When BaMgSnSb2 (space group #36) is calculated with r2SCAN+rVV10, the Ba RMS displacement per axis at 298 K is 0.122 Å, the Mg RMS displacement per axis at 298 K is 0.123 Å, the Sn RMS displacement per axis at 298 K is 0.122 Å and the Sb RMS displacement per axis at 298 K is 0.115 Å.